Simulation summary

PBEsol ΔSCF on r²SCAN+rVV10 geometries gives a C atom (in C4H10Al; bonded to 2 H, C and Al; C-C 1.54 Å, C-Al 1.97 Å) of the adsorbed product of the step O-H* + AlEt3 → O-AlEt2* + C2H6 on hydroxylated monoclinic HfO2(-111), with 2.3 terminal OH and 2.3 bridging OH per nm² (coverage 0.76 per nm²) (remark: not checked against measurements; the product may have lower forms) a ΔE_B(C 1s) with C bonded to 2 H, C and Al in gas-phase AlEt3 as zero of -1.08 eV. r²SCAN ΔSCF on r²SCAN+rVV10 geometries gives a C atom (in C10H9ClHf; bonded to 2 C and Hf, and to 2 Mo of the surface) of reacted HfCp2Cl2 (split into C10H9ClHf (on Mo), H (on Mo) and Cl (on Mo)) on clean (110) surface of molybdenum (surface concentration Γ = 0.89 nm⁻²) (remark: not checked against measurements; other products may be lower) a core-level C 1s binding-energy shift (relative to C bonded to H, 2 C and Hf in gaseous HfCp2Cl2, after adding the adsorbate-free surface's work function) of -1.60 eV, an initial-state part of the C 1s shift (relative to C bonded to H, 2 C and Hf in gaseous HfCp2Cl2, after adding the adsorbate-free surface's work function) of 1.14 eV and a final-state (screening) part of the C 1s shift (relative to C bonded to H, 2 C and Hf in gaseous HfCp2Cl2, after adding the adsorbate-free surface's work function) of -2.74 eV.